Relaxed structures from a DFT study of Au on Al's site in InAl3As4 (P-43m)

They can include metastable forms and reference structures, such as a clean host or a free molecule. Learned potentials proposed many of the starting structures, and made any amorphous part.

A periodic cell (Al17As24AuIn6, charge -1, net moment 1 μB), relaxed in DD-RSH-CAM:
48
Lattice="-5.7807 -5.7807 5.7807 -5.7807 5.7807 5.7807 -5.7807 0 -11.5614" pbc="T T T"
As -7.269 -1.477 -10.027
Al -8.672 0.031 -8.638
As -10.023 -1.517 -7.266
As -10.071 4.262 -7.267
As -7.366 1.53 -7.208
In -11.529 -5.747 -5.751
Al -8.595 -2.922 -5.812
In -5.794 0.035 -5.795
In -11.579 -0.067 -5.749
Al -8.729 2.861 -5.727
As -9.959 -4.254 -4.331
As -7.253 -1.515 -4.276
As -10.085 1.451 -4.232
Au -11.556 -2.91 -2.885
Al -8.663 -0.049 -2.86
Al -2.882 -0.016 -2.878
Al -11.553 2.879 -2.88
Al -5.796 2.88 -2.911
As -7.259 -4.279 -1.474
As -4.264 -1.517 -1.483
As -13.023 1.454 -1.529
As -7.284 1.499 -1.501
As -10.054 4.301 -1.513
As -9.959 -1.558 -1.428
In -11.524 -0.064 -0.016
In -5.786 -0.01 0.011
Al -8.678 2.898 -0.01
Al -8.613 -2.894 0.067
As -10.041 -4.29 1.523
As -13.08 -1.513 1.504
As -10.053 1.501 1.501
As -4.285 1.503 1.5
As -7.28 4.268 1.505
As -7.249 -1.504 1.564
Al -5.754 -2.897 2.932
Al -14.432 0.031 2.88
Al -8.664 0.015 2.903
Al -11.548 2.882 2.902
Al -5.781 2.882 2.902
As -10.078 -1.51 4.237
As -7.285 -4.289 4.282
As -7.274 1.501 4.304
Al -8.713 -2.893 5.738
In -11.535 -0.01 5.791
Al -8.648 2.899 5.815
As -7.369 -1.552 7.229
As -10.044 1.503 7.307
Al -8.665 -0.046 8.661

A periodic cell (Al17As24AuIn6, charge -2), relaxed in DD-RSH-CAM:
48
Lattice="-5.7807 -5.7807 5.7807 -5.7807 5.7807 5.7807 -5.7807 0 -11.5614" pbc="T T T"
As -7.278 -1.493 -10.035
Al -8.683 -0.027 -8.597
As -7.337 1.456 -7.252
As -10.064 -1.552 -7.233
Al -8.646 -2.962 -5.754
In -5.829 -0.014 -5.784
Al -8.678 2.817 -5.784
In -11.588 -0.025 -5.748
As -9.984 -4.329 -4.289
As -7.286 -1.533 -4.235
As -10.062 1.481 -4.241
Au -11.561 -2.91 -2.899
Al -5.79 -2.898 -2.855
Al -2.882 0.002 -2.878
Al -11.554 2.872 -2.881
Al -8.656 -0.006 -2.832
As -7.298 -4.292 -1.487
As -9.984 -1.491 -1.473
As -4.268 -1.507 -1.485
As -13.04 1.481 -1.514
As -7.248 1.537 -1.497
As -10.047 4.281 -1.505
Al -8.66 -2.849 0.013
In -17.273 -0.015 0.022
In -11.511 -0.032 -0.017
In -5.782 0 0.023
Al -8.672 2.897 0.004
As -10.037 -4.301 1.488
As -13.043 -1.551 1.475
As -10.063 1.527 1.527
As -4.249 1.488 1.512
As -7.275 4.279 1.508
As -7.271 -1.505 1.557
Al -14.424 -0.029 2.841
Al -11.536 -2.897 2.857
Al -5.793 -2.896 2.946
Al -8.665 0.029 2.903
Al -5.757 2.884 2.877
As -10.057 -1.51 4.248
As -7.288 -4.3 4.317
As -7.265 1.53 4.274
As -4.254 4.245 4.255
Al -8.667 -2.851 5.792
In -11.543 0.001 5.778
Al -8.653 2.896 5.805
As -7.344 -1.477 7.264
As -10.08 1.535 7.304
Al -8.668 -0.002 8.637

A periodic cell (Al17As24AuIn6, charge +4), relaxed in DD-RSH-CAM:
48
Lattice="-5.7807 -5.7807 5.7807 -5.7807 5.7807 5.7807 -5.7807 0 -11.5614" pbc="T T T"
As -7.479 1.551 -7.326
In -5.704 0.095 -5.874
Al -8.591 -2.815 -5.825
In -11.58 -0.073 -5.716
Al -8.767 2.962 -5.733
As -7.234 -1.438 -4.34
As -10.099 1.491 -4.268
As -9.893 -4.213 -4.217
Al -8.586 0.057 -2.973
Au -11.574 -2.884 -2.879
Al -2.894 -0.017 -2.894
Al -11.572 2.899 -2.889
As -9.87 -1.571 -1.565
As -7.222 -4.249 -1.526
As -4.258 -1.522 -1.52
As -13.049 1.494 -1.51
As -7.281 1.545 -1.51
As -10.05 4.274 -1.523
In -11.557 -0.07 -0.068
In -5.805 -0.046 -0.054
Al -8.673 2.893 0.001
Al -8.568 -2.968 0.06
As -10.044 -4.265 1.511
As -13.051 -1.513 1.476
As -7.275 -1.485 1.521
As -1.526 -1.503 1.523
As -10.032 1.456 1.458
As -4.353 1.534 1.53
As -7.304 4.261 1.522
Al -2.995 -0.054 2.821
Al -11.529 2.894 2.817
Al -11.553 -2.892 2.871
Al -5.805 -2.895 2.906
Al -8.68 -0.022 2.892
Al -14.363 -0.051 2.96
Al -5.841 2.893 2.965
As -7.315 -4.262 4.273
As -10.084 -1.49 4.257
As -4.31 -1.518 4.308
As -7.325 1.452 4.329
As -4.348 4.335 4.343
Al -8.787 -2.963 5.719
In -11.551 -0.039 5.823
Al -8.684 2.881 5.789
In -5.867 -5.685 5.868
As -7.485 -1.569 7.346
As -10.078 1.536 7.298
Al -8.772 0.047 8.756

A periodic cell (Al17As24AuIn6, charge +3, net moment 1 μB), relaxed in DD-RSH-CAM:
48
Lattice="-5.7807 -5.7807 5.7807 -5.7807 5.7807 5.7807 -5.7807 0 -11.5614" pbc="T T T"
As -7.487 1.558 -7.307
In -5.715 0.098 -5.879
Al -8.58 -2.823 -5.833
In -11.639 -5.68 -5.688
In -11.583 -0.08 -5.711
Al -8.777 2.958 -5.725
As -7.227 -1.443 -4.342
As -10.106 1.489 -4.265
As -9.88 -4.213 -4.239
Al -8.592 0.052 -2.978
Au -11.574 -2.915 -2.886
Al -2.895 -0.017 -2.892
Al -11.571 2.909 -2.89
As -9.881 -1.559 -1.565
As -7.214 -4.262 -1.521
As -4.265 -1.522 -1.517
As -13.037 1.492 -1.513
As -7.288 1.529 -1.517
As -10.045 4.284 -1.529
In -11.554 -0.079 -0.073
Al -8.576 -2.967 0.037
In -5.807 -0.033 -0.041
Al -8.673 2.895 -0.008
As -10.042 -4.263 1.504
As -13.052 -1.514 1.481
As -7.283 -1.495 1.513
As -1.531 -1.492 1.528
As -10.036 1.458 1.455
As -4.363 1.518 1.524
As -7.301 4.262 1.52
Al -2.996 -0.033 2.835
Al -11.527 2.893 2.828
Al -11.553 -2.898 2.876
Al -5.808 -2.898 2.902
Al -14.36 -0.032 2.948
Al -8.68 -0.022 2.891
Al -5.84 2.892 2.955
As -7.318 -4.26 4.28
As -10.076 -1.501 4.265
As -4.307 -1.518 4.303
As -7.323 1.453 4.332
As -4.354 4.332 4.343
Al -8.781 -2.96 5.746
In -11.549 -0.029 5.814
Al -8.684 2.889 5.796
As -7.478 -1.553 7.349
As -10.074 1.526 7.302
Al -8.766 0.05 8.76

A periodic cell (Al17As24AuIn6, net moment 2 μB), relaxed in DD-RSH-CAM:
48
Lattice="-5.7807 -5.7807 5.7807 -5.7807 5.7807 5.7807 -5.7807 0 -11.5614" pbc="T T T"
As -7.301 -1.486 -10.036
As -10.073 -1.529 -7.259
As -7.415 1.502 -7.263
Al -8.609 -2.883 -5.799
In -5.765 0.05 -5.841
Al -8.734 2.897 -5.76
In -11.575 -5.73 -5.725
In -11.579 -0.052 -5.733
As -9.928 -4.281 -4.294
As -7.242 -1.478 -4.305
As -10.083 1.491 -4.259
Au -11.565 -2.941 -2.898
Al -8.626 0.019 -2.918
Al -2.891 -0.002 -2.888
Al -11.564 2.898 -2.891
As -7.245 -4.283 -1.506
As -9.945 -1.506 -1.517
As -4.273 -1.509 -1.508
As -13.044 1.494 -1.521
As -7.276 1.524 -1.515
As -10.042 4.289 -1.527
In -11.545 -0.051 -0.053
Al -8.619 -2.907 0.004
In -5.797 -0.006 -0.013
Al -8.674 2.899 -0.01
As -10.039 -4.275 1.488
As -13.05 -1.527 1.479
As -7.282 -1.496 1.518
As -10.055 1.487 1.476
As -4.319 1.499 1.509
As -7.29 4.277 1.508
Al -11.546 -2.896 2.869
Al -5.802 -2.893 2.911
Al -14.39 -0.014 2.887
Al -8.674 0.007 2.892
Al -2.952 -0.012 2.896
Al -11.545 2.89 2.87
Al -5.804 2.89 2.912
As -7.306 -4.272 4.296
As -10.064 -1.502 4.261
As -7.292 1.488 4.307
As -4.321 4.298 4.303
Al -8.725 -2.904 5.78
In -11.545 -0.007 5.791
Al -8.672 2.899 5.794
As -7.402 -1.499 7.298
As -10.073 1.527 7.299
Al -8.721 0.022 8.698

A periodic cell (Al17As24AuIn6, charge +2, net moment 2 μB), relaxed in DD-RSH-CAM:
48
Lattice="-5.7807 -5.7807 5.7807 -5.7807 5.7807 5.7807 -5.7807 0 -11.5614" pbc="T T T"
As -7.294 -1.482 -10.035
As -10.047 -1.496 -7.284
As -7.425 1.574 -7.236
Al -8.574 -2.837 -5.855
In -5.73 0.07 -5.833
In -11.57 -0.062 -5.749
Al -8.77 2.948 -5.706
As -9.93 -4.202 -4.319
As -7.239 -1.475 -4.318
As -10.097 1.467 -4.249
Au -11.567 -2.889 -2.886
Al -8.629 -0.004 -2.935
Al -2.889 -0.025 -2.892
Al -11.564 2.905 -2.892
Al -5.795 2.883 -2.906
Al -14.496 -0.006 -2.843
As -7.235 -4.259 -1.504
As -9.919 -1.578 -1.474
As -4.261 -1.521 -1.504
As -13.029 1.471 -1.531
As -7.298 1.509 -1.518
As -10.049 4.293 -1.528
In -11.551 -0.059 -0.033
In -5.796 -0.025 -0.03
Al -8.675 2.894 -0.015
Al -8.577 -2.953 0.077
As -10.044 -4.275 1.524
As -13.078 -1.492 1.506
As -7.258 -1.495 1.535
As -10.04 1.476 1.472
As -4.333 1.521 1.503
As -7.295 4.26 1.504
Al -2.933 0.024 2.847
Al -5.768 -2.898 2.903
Al -14.413 0.024 2.93
Al -8.674 -0.009 2.89
Al -11.529 2.889 2.858
Al -5.822 2.887 2.925
As -10.085 -1.499 4.244
As -7.3 -4.273 4.258
As -7.307 1.47 4.314
As -4.328 4.301 4.316
Al -8.767 -2.954 5.704
In -5.828 -5.711 5.826
In -11.547 -0.021 5.803
Al -8.668 2.89 5.801
As -7.429 -1.576 7.257
As -10.047 1.504 7.299

A periodic cell (Al17As24AuIn6, charge +2), relaxed in DD-RSH-CAM:
48
Lattice="-5.7807 -5.7807 5.7807 -5.7807 5.7807 5.7807 -5.7807 0 -11.5614" pbc="T T T"
As -7.309 -1.484 -10.026
As -10.069 -1.522 -7.264
As -7.485 1.561 -7.295
In -5.718 0.104 -5.889
Al -8.562 -2.834 -5.831
In -11.624 -5.674 -5.678
In -11.57 -0.094 -5.709
Al -8.784 2.949 -5.726
As -9.868 -4.215 -4.255
As -7.21 -1.44 -4.343
As -10.103 1.483 -4.261
Al -8.59 0.047 -2.974
Au -11.568 -2.93 -2.889
Al -2.89 -0.018 -2.89
Al -11.564 2.913 -2.891
Al -5.768 2.879 -2.899
As -9.881 -1.545 -1.563
As -7.201 -4.285 -1.511
As -4.263 -1.527 -1.517
As -13.025 1.488 -1.517
As -7.291 1.521 -1.523
As -10.034 4.293 -1.538
In -11.555 -0.094 -0.078
Al -8.573 -2.964 0.016
In -5.803 -0.022 -0.038
Al -8.676 2.894 -0.013
As -10.035 -4.262 1.494
As -13.055 -1.52 1.485
As -7.279 -1.503 1.502
As -10.042 1.45 1.458
As -4.364 1.495 1.51
As -7.294 4.258 1.516
Al -2.987 -0.01 2.848
Al -11.526 2.89 2.841
Al -5.799 -2.9 2.896
Al -14.355 -0.011 2.932
Al -8.674 -0.029 2.89
Al -5.825 2.886 2.941
As -7.31 -4.257 4.288
As -10.064 -1.51 4.275
As -7.305 1.446 4.327
As -4.356 4.338 4.341
Al -8.769 -2.959 5.769
In -11.536 -0.022 5.811
Al -8.668 2.892 5.796
As -7.465 -1.538 7.346
As -10.056 1.523 7.304
Al -8.755 0.049 8.754

A periodic cell (Al17As24AuIn6, charge +1, net moment 3 μB), relaxed in DD-RSH-CAM:
48
Lattice="-5.7807 -5.7807 5.7807 -5.7807 5.7807 5.7807 -5.7807 0 -11.5614" pbc="T T T"
As -7.372 1.461 -7.241
Al -8.641 -2.86 -5.799
In -11.56 -0.003 -5.778
In -5.739 0.005 -5.794
Al -8.704 2.917 -5.76
As -9.979 -4.312 -4.312
As -7.271 -1.494 -4.284
As -10.071 1.503 -4.272
Au -11.565 -2.897 -2.885
Al -8.634 0.033 -2.926
Al -2.892 -0.012 -2.892
Al -11.565 2.893 -2.89
As -7.261 -4.274 -1.506
As -9.968 -1.474 -1.482
As -4.272 -1.512 -1.506
As -13.06 1.505 -1.506
As -7.275 1.519 -1.508
As -10.045 4.266 -1.516
Al -8.633 -2.921 0.02
In -11.563 -0.003 -0.01
In -5.79 -0.014 -0.012
In -0.041 0.007 0.01
Al -8.667 2.889 -0.002
As -10.044 -4.275 1.508
As -13.054 -1.509 1.496
As -7.285 -1.501 1.516
As -1.518 -1.51 1.515
As -10.046 1.501 1.499
As -4.305 1.506 1.507
As -7.288 4.271 1.505
Al -11.551 -2.892 2.881
Al -5.795 -2.895 2.898
Al -14.416 -0.017 2.918
Al -8.672 0.001 2.89
Al -2.93 -0.017 2.863
Al -11.55 2.889 2.881
Al -5.798 2.89 2.9
As -7.303 -4.275 4.273
As -10.058 -1.503 4.263
As -4.292 -1.513 4.285
As -7.3 1.502 4.283
As -4.294 4.284 4.287
Al -8.71 -2.92 5.763
In -11.553 -0.014 5.787
Al -8.678 2.887 5.786
As -7.373 -1.47 7.26
As -10.07 1.516 7.289
Al -8.71 0.03 8.707

A periodic cell (Al17As24AuIn6, charge +1, net moment 1 μB), relaxed in DD-RSH-CAM with forces of up to 0.12 eV/Å left:
48
Lattice="-5.7807 -5.7807 5.7807 -5.7807 5.7807 5.7807 -5.7807 0 -11.5614" pbc="T T T"
As -7.292 -1.477 -10.036
As -10.044 -1.521 -7.269
As -7.482 1.574 -7.284
In -5.735 0.104 -5.877
Al -8.572 -2.874 -5.832
In -11.591 -5.694 -5.718
In -11.553 -0.103 -5.703
Al -8.776 2.939 -5.721
As -9.917 -4.222 -4.315
As -7.236 -1.445 -4.335
As -10.091 1.472 -4.243
Au -11.571 -2.926 -2.876
Al -8.616 0.017 -2.911
Al -2.891 -0.019 -2.9
Al -11.566 2.904 -2.891
Al -5.78 2.883 -2.907
Al -14.513 0.012 -2.827
As -7.227 -4.266 -1.511
As -9.922 -1.533 -1.496
As -4.263 -1.522 -1.508
As -13.021 1.474 -1.529
As -7.287 1.527 -1.512
As -10.044 4.308 -1.547
Al -8.589 -2.92 0.025
In -11.538 -0.061 -0.043
In -5.811 -0.029 -0.031
Al -8.68 2.909 -0.013
As -10.035 -4.26 1.5
As -13.061 -1.51 1.489
As -7.271 -1.504 1.529
As -10.041 1.482 1.479
As -4.353 1.486 1.492
As -7.28 4.255 1.515
Al -2.963 0.002 2.849
Al -5.789 -2.895 2.903
Al -14.391 0.026 2.889
Al -8.671 -0.012 2.895
Al -11.535 2.904 2.851
Al -5.803 2.875 2.929
As -7.308 -4.271 4.268
As -10.064 -1.511 4.263
As -7.287 1.45 4.336
As -4.346 4.312 4.329
Al -8.761 -2.964 5.746
In -11.549 -0.013 5.792
Al -8.662 2.894 5.802
As -7.454 -1.58 7.314
As -10.052 1.51 7.301

A periodic cell (Al17As24AuIn6, charge -1, net moment 1 μB), relaxed in HSE06:
48
Lattice="-5.7807 -5.7807 5.7807 -5.7807 5.7807 5.7807 -5.7807 0 -11.5614" pbc="T T T"
As -7.374 1.425 -7.334
In -5.803 0.002 -5.844
Al -8.682 2.853 -5.841
In -11.542 -5.777 -5.74
Al -8.671 -2.932 -5.739
In -11.592 -0.032 -5.736
As -7.277 -1.492 -4.281
As -10.066 1.512 -4.295
As -9.98 -4.357 -4.245
Au -11.569 -2.905 -2.903
Al -2.9 0.009 -2.906
Al -8.631 0.056 -2.902
Al -11.566 2.876 -2.899
As -9.974 -1.446 -1.56
As -7.278 -4.302 -1.533
As -4.284 -1.501 -1.522
As -13.068 1.516 -1.509
As -7.245 1.544 -1.513
As -10.045 4.261 -1.524
Al -8.669 -2.877 -0.057
In -11.536 -0.024 -0.068
In -5.796 -0.009 -0.009
Al -8.675 2.89 -0.004
As -13.018 -1.56 1.434
As -10.047 -4.287 1.451
As -7.309 -1.505 1.501
As -10.069 1.5 1.489
As -4.293 1.475 1.507
As -7.287 4.277 1.503
Al -14.391 -0.076 2.843
Al -11.52 -2.893 2.853
Al -5.839 -2.895 2.913
Al -2.958 -0.076 2.913
Al -8.675 0.016 2.885
Al -11.569 2.888 2.873
Al -5.788 2.877 2.885
As -7.311 -4.294 4.31
As -4.328 -1.565 4.322
As -10.044 -1.505 4.265
As -7.286 1.502 4.286
As -4.306 4.277 4.263
Al -8.682 -2.876 5.82
In -11.562 -0.008 5.767
Al -8.685 2.893 5.775
As -7.383 -1.441 7.329
As -10.117 1.543 7.278
As -7.3 4.263 7.282
Al -8.733 0.057 8.675

A periodic cell (Al17As24AuIn6, charge -1, net moment 1 μB), relaxed in DD-RSH-CAM:
48
Lattice="-5.7807 -5.7807 5.7807 -5.7807 5.7807 5.7807 -5.7807 0 -11.5614" pbc="T T T"
In -5.764 0.004 -11.518
As -7.381 1.424 -7.332
In -5.802 0.002 -5.846
Al -8.685 2.853 -5.841
Al -8.667 -2.93 -5.738
In -11.59 -0.033 -5.736
As -7.276 -1.491 -4.278
As -10.064 1.515 -4.291
As -9.973 -4.357 -4.248
Au -11.569 -2.904 -2.903
Al -2.898 0.01 -2.904
Al -8.628 0.058 -2.9
Al -11.567 2.876 -2.897
As -9.965 -1.446 -1.557
As -7.278 -4.305 -1.533
As -4.282 -1.504 -1.527
As -13.072 1.519 -1.511
As -7.245 1.548 -1.515
As -10.041 4.26 -1.527
Al -8.665 -2.877 -0.055
In -11.538 -0.025 -0.07
In -5.796 -0.011 -0.011
Al -8.676 2.889 -0.005
As -13.019 -1.565 1.435
As -10.043 -4.287 1.451
As -7.312 -1.503 1.504
As -10.071 1.502 1.489
As -4.295 1.473 1.511
As -7.291 4.275 1.505
Al -14.389 -0.077 2.841
Al -11.517 -2.894 2.851
Al -5.842 -2.894 2.913
Al -2.961 -0.077 2.915
Al -8.677 0.019 2.885
Al -11.571 2.887 2.874
Al -5.787 2.88 2.885
As -7.314 -4.289 4.312
As -4.327 -1.572 4.32
As -10.044 -1.506 4.262
As -7.284 1.503 4.284
As -4.305 4.28 4.263
Al -8.688 -2.877 5.82
In -11.559 -0.008 5.77
Al -8.683 2.894 5.773
As -7.39 -1.44 7.325
As -10.114 1.549 7.28
As -7.304 4.26 7.287
Al -8.734 0.057 8.673
